First-principles data

formula  symmetry  system  theory  result
Sr₅RuO₈  #55  -  PBEsol  formation energy -2.34 eV/atom
Ca₇BeV₄O₁₂  #156  -  HSE06  formation energy -2.71 eV/atom
LuAuS₂  #166  phosphorus substituting for sulfur (P_S)  the study of a defect (r2SCAN, along one configuration coordinate)  RT width of the acceptor PL band 0.36 eV; total Huang-Rhys (HR) factor of the defect centre 13.5
CsTaS₃  #36  -  r2SCAN+rVV10  volume per atom 27.6 A^3/atom